| compound | case | method | remark | result |
|---|---|---|---|---|
| Si–H-terminated α-cristobalite SiO2(101) (4.9 Si–H nm⁻²) | one impact of a neutral 25 eV Ar atom, incident along the normal, on a line that passes 0.66 Å from H 0.8 Å above the top and 1.16 Å from Si 0.5 Å below the top, slab at 0 K, depths below the host's highest atom, negative above it | r2SCAN molecular dynamics | the total energy wasn't well conserved; one trajectory, not a mean | projectile kinetic energy at 1.2 fs 25.00 eV; projectile kinetic energy at 7.1 fs 24.85 eV; projectile kinetic energy at 13 fs 23.94 eV; projectile kinetic energy at 19 fs 20.56 eV; projectile kinetic energy at 26.1 fs 16.34 eV; projectile kinetic energy at 33.5 fs 13.50 eV |
| unpassivated a-Al2O3 | one impact of a neutral 15 eV Ar atom, incident along the normal, aimed at a point 0.1 Å from the highest Al atom, on a line that passes 0.10 Å from Al 0.5 Å below the top and 1.69 Å from O at the top, slab at 0 K, depths below the host's highest atom, negative above it | r2SCAN molecular dynamics | the total energy wasn't well conserved; one trajectory, not a mean; a learned potential made the glass | projectile kinetic energy at 1.3 fs 15.03 eV; projectile kinetic energy at 8.9 fs 15.04 eV; projectile kinetic energy at 16.6 fs 14.80 eV; projectile kinetic energy at 24.4 fs 12.65 eV; projectile kinetic energy at 31.7 fs 3.79 eV; projectile kinetic energy at 41 fs 0.52 eV |
| pristine Cu(111) | one impact of a neutral 75 eV Ar atom, incident along the normal, aimed at a point 0.1 Å from the middle of the widest gap between the top atoms, on a line that passes 1.36 Å from Cu at the top and 1.47 Å from Cu at the top, slab at 0 K, depths below the host's highest atom, negative above it | r2SCAN molecular dynamics | one trajectory, not a mean | projectile kinetic energy at 0.7 fs 75.03 eV; projectile kinetic energy at 4.1 fs 74.93 eV; projectile kinetic energy at 7.5 fs 74.55 eV; projectile kinetic energy at 11 fs 72.95 eV; projectile kinetic energy at 14.5 fs 67.00 eV; projectile kinetic energy at 18.2 fs 50.47 eV |
| F-terminated Si(100)-(2×1) (one F per dimer atom) | one impact of a neutral 50 eV Ar atom, incident at 75° from the normal, on a line that passes 1.24 Å from F 1.5 Å above the top and 0.74 Å from F 1.5 Å above the top, slab at 0 K, depths below the host's highest atom, negative above it | r2SCAN molecular dynamics | one trajectory, not a mean | projectile kinetic energy at 26 fs 49.64 eV; projectile kinetic energy at 30.2 fs 47.90 eV; projectile kinetic energy at 35.5 fs 42.40 eV; projectile kinetic energy at 43.7 fs 42.44 eV; projectile kinetic energy at 61.8 fs 41.48 eV; projectile kinetic energy at 80.1 fs 42.52 eV |
| isolated h-BN monolayer | one impact of a neutral 5 eV F atom, incident along the normal, aimed at a point 0.1 Å from the highest B atom, on a line that passes 0.10 Å from B at the top and 1.38 Å from N at the top, slab at 0 K, depths below the host's highest atom, negative above it | r2SCAN molecular dynamics | one trajectory, not a mean | projectile kinetic energy at 1.2 fs 5.42 eV; projectile kinetic energy at 9.7 fs 5.54 eV; projectile kinetic energy at 18 fs 5.60 eV; projectile kinetic energy at 26.5 fs 0.85 eV; projectile kinetic energy at 32.4 fs 0.51 eV; projectile kinetic energy at 54.7 fs 0.96 eV |
| freestanding graphene | one impact of a neutral 25 eV F atom, incident along the normal, on a line that passes 1.10 Å from C at the top and 1.11 Å from C at the top, slab at 0 K, depths below the host's highest atom, negative above it | r2SCAN molecular dynamics | one trajectory, not a mean | projectile kinetic energy at 35.2 fs 3.21 eV; projectile kinetic energy at 46.2 fs 2.70 eV; projectile kinetic energy at 68.6 fs 4.95 eV; projectile kinetic energy at 77.2 fs 5.08 eV; projectile kinetic energy at 85.9 fs 4.86 eV; projectile kinetic energy at 104.3 fs 4.52 eV |